Computed values

crystal & symmetry & method & result \\
\hline
MgRuO4 & P21/c & r2SCAN & worst-axis ρ$_{0λ}$ 236 ×10⁻¹⁶ Ω m² \\
monoclinic ZrTiCo & P2$_1$/m & r2SCAN & worst-axis ρ$_{0λ}$ 34.1 ×10⁻¹⁶ Ω m² \\
tetragonal MnPd$_5$Ag$_2$ & I4/mmm & r2SCAN & worst-axis ρ$_{0λ}$ 15.0 ×10⁻¹⁶ Ω m²; current spin polarisation P 39 % \\
tetragonal Au$_4$In$_3$ & I4/mmm & r2SCAN & worst-axis ρ$_{0λ}$ 20.0 ×10⁻¹⁶ Ω m² \\
Sc5Ir6Al & Immm & r2SCAN & worst-axis ρ$_{0λ}$ 59.9 ×10⁻¹⁶ Ω m² \\
Mg2RhCu3 & R-3m & r2SCAN & worst-axis ρ$_{0λ}$ 12.7 ×10⁻¹⁶ Ω m² \\
monoclinic Mg$_3$In$_4$Ga & C2/m & r2SCAN & worst-axis ρ$_{0λ}$ 13.3 ×10⁻¹⁶ Ω m² \\
orthorhombic Sc$_6$Au$_5$In & Immm & r2SCAN & worst-axis ρ$_{0λ}$ 16.1 ×10⁻¹⁶ Ω m² \\
orthorhombic TiRh$_4$Ir & Cmmm & r2SCAN & worst-axis ρ$_{0λ}$ 10.8 ×10⁻¹⁶ Ω m² \\
orthorhombic YPdIn$_2$ & Cmcm & r2SCAN & worst-axis ρ$_{0λ}$ 28.1 ×10⁻¹⁶ Ω m² \\
rhombohedral SrCaRhGa & R3m & r2SCAN+rVV10 & worst-axis ρ$_{0λ}$ 19.9 ×10⁻¹⁶ Ω m² \\
trigonal Mg$_2$Zr$_7$ & P-31m & r2SCAN & worst-axis ρ$_{0λ}$ 38.1 ×10⁻¹⁶ Ω m² \\
hexagonal Hf$_5$CuSb$_3$ & P6$_3$/mcm & r2SCAN & worst-axis ρ$_{0λ}$ 35.6 ×10⁻¹⁶ Ω m² \\
orthorhombic Y$_4$SbSe$_2$ & Cmcm & r2SCAN+rVV10 & worst-axis ρ$_{0λ}$ 37.6 ×10⁻¹⁶ Ω m² \\
orthorhombic Fe$_2$Pd$_6$Ge & Fmmm & r2SCAN & worst-axis ρ$_{0λ}$ 15.8 ×10⁻¹⁶ Ω m²; current spin polarisation P 54 % \\
SrPt4Si4 & I422 & r2SCAN & worst-axis ρ$_{0λ}$ 50.5 ×10⁻¹⁶ Ω m² \\
monoclinic V$_4$CrFe & C2/m & r2SCAN & worst-axis ρ$_{0λ}$ 17.9 ×10⁻¹⁶ Ω m² \\
orthorhombic La$_2$Mg$_4$CuAg & Amm2 & r2SCAN & worst-axis ρ$_{0λ}$ 23.3 ×10⁻¹⁶ Ω m² \\
tetragonal Ti$_4$Ni$_{15}$Cu & P4/mmm & r2SCAN & worst-axis ρ$_{0λ}$ 71.3 ×10⁻¹⁶ Ω m²; current spin polarisation P 0.0 % \\
La2Ni3RhSi4 & P-4m2 & r2SCAN & worst-axis ρ$_{0λ}$ 38.1 ×10⁻¹⁶ Ω m² \\
orthorhombic ZrMnFe & Amm2 & r2SCAN & worst-axis ρ$_{0λ}$ 27.1 ×10⁻¹⁶ Ω m²; current spin polarisation P 18 % \\
RhPd2In6 & P-3m1 & r2SCAN & worst-axis ρ$_{0λ}$ 10.6 ×10⁻¹⁶ Ω m² \\
orthorhombic GdNiAl$_4$ & Cmcm & r2SCAN & worst-axis ρ$_{0λ}$ 44.0 ×10⁻¹⁶ Ω m² \\
tetragonal CaCu$_9$Sn$_4$ & I4/mcm & r2SCAN & worst-axis ρ$_{0λ}$ 35.7 ×10⁻¹⁶ Ω m² \\
tetragonal Ca$_2$CoAgN & P4/mmm & r2SCAN & worst-axis ρ$_{0λ}$ 20.9 ×10⁻¹⁶ Ω m² \\
monoclinic W$_2$Rh$_2$Pt & C2/c & r2SCAN & worst-axis ρ$_{0λ}$ 18.3 ×10⁻¹⁶ Ω m² \\
YAgGa5 & P4/mmm & r2SCAN & worst-axis ρ$_{0λ}$ 16.5 ×10⁻¹⁶ Ω m² \\
tetragonal TaMoPt$_2$ & P4/mmm & r2SCAN & worst-axis ρ$_{0λ}$ 10.2 ×10⁻¹⁶ Ω m² \\
rhombohedral Ba$_8$Ag$_3$Au & R-3m & r2SCAN+rVV10 & worst-axis ρ$_{0λ}$ 55.7 ×10⁻¹⁶ Ω m²; current spin polarisation P -5 % \\
orthorhombic La$_5$Sn$_2$Se$_2$ & Cmce & r2SCAN+rVV10 & worst-axis ρ$_{0λ}$ 68.2 ×10⁻¹⁶ Ω m² \\
tetragonal MgNiIn$_4$ & I4/mcm & r2SCAN & worst-axis ρ$_{0λ}$ 19.4 ×10⁻¹⁶ Ω m² \\
tetragonal MnNi$_5$Zn$_4$ & P4/mmm & r2SCAN & worst-axis ρ$_{0λ}$ 14.2 ×10⁻¹⁶ Ω m²; current spin polarisation P 67 % \\